Q: What does ωB97M-V//r²SCAN+rVV10 give for the reaction Zr* + F* + H(Me2amd)(g) → Zr(Me2amd)* + HF(g) (Me2amd = N,N'-dimethylacetamidinate) at a top Zr atom (originally bonded to 6 F; already out on the surface, 6.4 Å from its lattice site) on ZrO2(-111) (monoclinic, fluorinated surface, 18.0 F/nm²) (1.33 nm² supercell with the surface rebuilt) (remark: not checked against measurements; includes a rearrangement of the surface; the surface has many rebuilt forms, and lower ones may exist; the surface is metastable, as it has a lower form)?
A: The ΔE of ligand uptake is -0.30 eV.

Q: What does rev-vdW-DF2//r²SCAN+rVV10 give for the reaction SnH2* + F* + SiH4(g) → SnH3* + SiH3F(g) at a top Sn atom (originally bonded to 6 F) on SnF4(001) slab (1.65 nm² slab cell) (remark: not checked against measurements; a state may be metastable)?
A: The ΔE of ligand uptake is -0.15 eV.

Task: estimate the HSE06-D3(BJ)//r²SCAN+rVV10 result for the reaction Ti(tfac)3* + Htfac(g) → Ti(tfac)4* + H* (on O) (tfac = trifluoroacetylacetonate) at a top Ti atom (originally bonded to 5 O) on bare anatase TiO2(101) (1.55 nm² slab cell) (remark: not checked against measurements; a state may be metastable; crowded by its periodic images).
Answer: ΔE of ligand uptake -1.05 eV

Task: estimate the r²SCAN+rVV10 result for the reaction GaBr* + F* + HBr(g) → GaBr2* + HF(g) at the added Ga atom (originally bonded to 6 F) on (01-12) surface of GaF3 with one extra GaF3 unit (2.01 nm² slab cell) (remark: not checked against measurements; a state may be metastable).
Answer: ΔE of ligand uptake -0.28 eV

Q: What does HSE06-D3(BJ)//r²SCAN+rVV10 give for the reaction Al(NMe2)* + F* + HNMe2(g) → Al(NMe2)2* + HF(g) at a top Al atom (originally bonded to 6 F) on alpha-AlF3 (01-12), 6-fold coordinated site (1.92 nm² slab cell) (remark: not checked against measurements; a state may be metastable)?
A: The ΔE of ligand uptake is 1.33 eV.

Task: estimate the ωB97M-V//r²SCAN+rVV10 result for the reaction GaBr2* + F* + SiBr4(g) → GaBr3* + SiFBr3(g) at a top Ga atom (originally bonded to 3 N and 3 F) on GaN(0001) with three F for every four top Ga atoms (1.40 nm² slab cell) (remark: not checked against measurements; a state may be metastable; the polar slab has an unscreened field).
Answer: ΔE of ligand uptake -1.07 eV